Calculated properties

monoclinic (P21/c) HfO2 with Al on 12.5% of the cation sites and Mo on 6.25% of the cation sites, stress-free, one quasi-random Hf26Al4Mo2O64 cell by r2SCAN (remark: not checked against measurements) => one third of the trace of the optical dielectric tensor 4.62
monolayer GeTe in the SnS structure, polar initial guess, then relaxed by PBEsol (remark: not checked against measurements) => valence band edge Ev relative to the vacuum above the top surface -4.101 eV, E_CBM − E_vac (top side) -3.467 eV
amorphous-phase In₂O₃, In atom (with a share of the trapped electrons; neighbours O at 2.08, 2.13, 2.17 and 2.59 Å; nearest metal In at 2.89 Å; 1.43 Å from the defect) at an O vacancy with one H 3.3 Å away (charge -1; as H on metal; the missing O was bonded to 3 In; the metals nearest to the vacant site are In at 1.4 Å, In at 1.9 Å, In at 2.3 Å, In at 3.1 Å and In at 3.8 Å) by HSE06 on r2SCAN geometries (remark: such values missed their lab check, which had only other elements; a learned potential made the glass; metals trap two of the electrons, and in HSE06 such forms are almost never as stable as charge +1) => ¹¹⁵In C_Q 258 MHz, asymmetry ηQ of the quadrupole coupling tensor 0.71
amorphous InGaZnO₄ generated with a cooling rate of 3 K/ps, O atom (neighbours In at 2.09 Å (which has 6 O), In at 2.10 Å (5 O), In at 2.11 Å (6 O)), pristine structure from quench run 8, 1 eV line broadening, absolute energy scale set by the measured peak of ZnO by LAK with a full core hole on r2SCAN geometries (remark: not checked against measurements; a learned potential made the glass) => X-ray absorption cross-section σ at O K-edge peak 1 of 3 1.12 Mb, O K-edge absorption cross section at the 2nd of 3 peaks 0.83 Mb, σ_abs at the 3rd of 3 O K-edge peaks 0.37 Mb
one Ti atom replacing an N atom in the topmost plane of the TiN(100) surface, relaxed Ti position: off-site by rev-vdW-DF2 (remark: this method missed its lab check on pure metals; magnetic, but relaxed without spin; metastable, as the impurity lies lower away from the site; reference state: run without spin, though it may be magnetic) => seg. energy (ref. like site at depth 4.3 Å, negative favors this site) -4.02 eV
gaseous RuCp(allyl)(CO), name: (allyl)(carbonyl)(cyclopentadienyl)ruthenium by binary-encounter-Bethe (BEB) theory on Hartree-Fock orbitals with an ωB97M-V threshold (remark: not checked against measurements) => electron-impact total ionization cross section (TICS) at 8 eV 0.0952 Å², electron-impact total ionization cross section (TICS) at 10 eV 1.21 Å², electron-impact total ionization cross section (TICS) at 12 eV 2.76 Å², electron-impact total ionization cross section (TICS) at 15 eV 5.28 Å², electron-impact total ionization cross section (TICS) at 20 eV 10.4 Å²
(Gd + F)-doped rutile TiO₂ (16-f.u. cell, 1 Ti replaced with Gd, 1 O replaced with F), energetically most favorable arrangement found, stress-free monoclinic cell (Cm), referred to ideal rutile axes with a ≤ b by LDA (remark: the same calculation in PBEsol on the r2SCAN+rVV10 structure missed its lab check; the rutile cell can't hold a distortion that may lower it) => electronic contribution to the permittivity along a 6.86, high-frequency dielectric constant along b 6.92, high-frequency dielectric constant along c 7.94
TaC in Fm3̄m, #225, interstitial iodine, I_C plus the kicked-out C atom, p_HI = p_H₂ = 1 bar, competing compounds not considered by PBEsol on rescaled r2SCAN geometries (remark: not checked against measurements; the small cell strains the interstitial, raising its energy) => base-10 logarithm of the solid solubility of iodine at 100 °C in atoms per matrix atom -193.1, base-10 logarithm of the solid solubility of iodine at 400 °C in atoms per matrix atom -109.3, base-10 logarithm of the solid solubility of iodine at 800 °C in atoms per matrix atom -70.4
(Mg, Zr) co-doped layered hexagonal Al₀.₇₅Sc₀.₂₅N with 2.08% Mg and 2.08% Zr on the cation sites, layers held flat, fully relaxed, single Al₃₄Sc₁₂ZrMgN₄₈ SQS by r2SCAN+rVV10 => ECN of Al 4.5, mean interatomic distance from Al to its bonded neighbors 1.969 Å, ECN of Sc 4.9, mean interatomic distance from Sc to its bonded neighbors 2.106 Å, ECN of Mg 4.7, mean interatomic distance from Mg to its bonded neighbors 2.079 Å
vitreous HfSiO₄, reaction Hf-O + H2S → Hf-SH + H-O of one molecule with one Hf-O bond, r(Hf–O) = 2 Å, θ(Hf–O–Si) = 164°, one bond selected for low ETS, attacked Hf CN = 6 (O), leaving O CN = 1 (Si) + 1 (Hf) by r2SCAN on r2SCAN+rVV10 geometries (remark: barely checked against measurements; a learned potential made the glass; other bonds change too; probably about 0.2 eV too low, to judge by coupled cluster on molecules; the search is unsure in glasses with a metal; the attacked bond doesn't fully break; a higher saddle may lie on the way) => energy of the transition state with respect to the separated reactants (free molecule and glass) 0.06 eV, activation energy Ea from the lowest-energy pre-reaction state at the bond 0.72 eV
RuO₂(110) surface without adsorbates, reaction N2H4 → NHNH2* + H* (dissociative adsorption), 1.18 nm² surface cell by transition-state theory on RPBE//r2SCAN+rVV10 (remark: r2SCAN+rVV10 missed its lab check on barriers; its electronic state is in doubt; r2SCAN+rVV10's magnetism here may be an artefact) => log10 of the surface reaction rate constant in s⁻¹, starting from the adsorbed state, at 100 °C 9.3, log10 of the surface reaction rate constant in s⁻¹, starting from the adsorbed state, at 200 °C 10.0, log10 of the surface reaction rate constant in s⁻¹, starting from the adsorbed state, at 300 °C 10.5, log10 of the surface reaction rate constant in s⁻¹, starting from the adsorbed state, at 400 °C 10.8
thermal ALD of ruthenium films on Ru(0001) from the cyclohexadiene complex Ru(chd)(CO)₃ with O₂ as the second reactant, doses: 10 Pa for 2 s then 100 Pa for 10 s, with 5 s purges, chd: 1,3-cyclohexadiene by a mean-field microkinetic model on RPBE//rev-vdW-DF2 (worse than guessing on published processes) (remark: this model missed its lab check; the model has no sink for the precursor's carbon, so any that stays limits growth; unlimited, CVD-like growth from an endless supply of gas) => net growth per cycle (GPC) of Ru at 200 °C 160 atoms/nm²
aqueous [SnCl2(H2O)], trigonal pyramidal, singlet by ωB97M-V/SMD//B3LYP-D4 with no outer waters => Wiberg index W_Sn–Cl 0.70, Sn–OH2 Wiberg bond index 0.30
amorphous multicomponent oxide with In, Ga and Zn cations in a mole ratio of 5:1:3, O atom (bonded to 3 In; 3.56 Å from the defect) at interstitial H (charge -1; as a hydroxyl; nearest metals Zn at 2.3 Å, Zn at 2.4 Å, In at 2.5 Å, Zn at 2.7 Å and Ga at 2.8 Å) by HSE06 on r2SCAN geometries (remark: such values missed their lab check; a learned potential made the glass; the structure isn't a minimum in HSE06; it may ionize in a larger cell; metals trap two of the electrons, and in HSE06 such forms are almost never as stable as charge +1; includes a lasting rearrangement of the glass) => ¹⁷O quadrupole coupling constant (C_Q) 4.80 MHz
a-In-Ga-O (cation ratio In:Ga = 2:1), Ga atom (bonded to 5 O; 3.88 Å from the defect) at an O vacancy holding one H (charge +1; as H on metal; the missing O was bonded to 4 In; nearest metals In at 2.0 Å, In at 2.3 Å, In at 2.4 Å, In at 2.5 Å and In at 3.3 Å) by r2SCAN (remark: not checked against measurements; a learned potential made the glass; includes a lasting rearrangement of the glass; without the cell's charged background, about 0.2 eV higher per unit of positive charge; with the core hole its sign may differ) => initial-state chemical shift of the Ga 1s binding energy from its mean in the defect-free film 0.22 eV, Ga 1s binding energy shift without final-state effects, relative to the same atom in the absence of the defect -0.03 eV
4H-SiC in P63mc, vanadium (V, which isn't a vacancy) on Si's site next to interstitial H, 4H polytype, charge -1, spin 1/2, on the hexagonal site of Si, about Cs symmetry, nucleus: Si with 4 C at 1.84 to 1.89 Å, 3.13 Å from the atom with the most spin, mean of 2 alike by PBEsol on HSE06 geometries (remark: a mean over unlike nuclei or directions; the isotropic part lacks core polarization) => ²⁹Si Fermi contact term -22.3 MHz, ²⁹Si dipolar hyperfine coupling T (A∥ = a_iso + 2T) -1.28 MHz